The (210) surface of BaCoGa6 (No. 123) (without spin polarization) was studied in GGA-PBEsol, where its WF equals 3.56 eV.
Within r²SCAN, Ta2CSe (No. 156) is found to have a net spin moment of 0.00 μB/atom.
Within r²SCAN, La2Co (Pnma) is found to have a V/N of 26.5 Å^3/atom.
The (11-21) surface of LuNi2Al3 (No. 191) (without spin polarization) was studied in r²SCAN, where its WF equals 4.26 eV.
KSnF3 (P-1) was studied in HSE, where its computed E_gap equals 4.14 eV.
Ir3AuSn4 (No. 31) was studied in r²SCAN, where its E_form equals -0.24 eV/atom.
RuBe2 (No. 189) was studied in HSE, where its computed E_gap equals 0.00 eV. Measurements on RuBe2 (phase not stated) find a band gap of 0 eV (a metal, no gap).
Within r²SCAN, HfNi2Cd3 (No. 227) is found to have a ρ_calc of 10.22 g/cm^3, an energy relative to the most stable decomposition products of 76 meV atom⁻¹, a cohesive energy of the solid of 3.32 eV/atom and a DOS at EF of 0.33 per eV per atom.
Within r²SCAN, BaCaO2 (R-3m) is found to have a net spin moment of 0.00 μB/atom.
SrZr4N5 (No. 12) was studied in r²SCAN, where its computed E_gap equals 0.00 eV.
CuMg2AlSe4 (I-42m) was studied in GGA-PBEsol, where its ρ_calc equals 4.00 g/cm^3 and its energy relative to the most stable decomposition products equals 42 meV atom⁻¹.
copper(I) sulfide (Cu2S) (No. 4) was studied in HSE, where its computed E_gap equals 1.21 eV. Measurements on Cu2S (chalcocite, orthorhombic) find a band gap of 1.2 eV (direct).
Within r²SCAN+rVV10, W3Te2Se4 (No. 8) is found to have an E_form of -0.42 eV/atom.
Within r²SCAN, Rb2NaGdH6 (No. 225) is found to have a ρ_calc of 3.16 g/cm^3 and a cohesive energy of the solid of 2.39 eV/atom.
The (10-10) surface of AlBPN (P3m1) was studied in r²SCAN, where its γ_surf equals 1.29 J m-2.
Within HSE, Cs2SrTaO3F3 (No. 160) is found to have a computed smallest direct band-gap energy Eg,dir of 6.56 eV.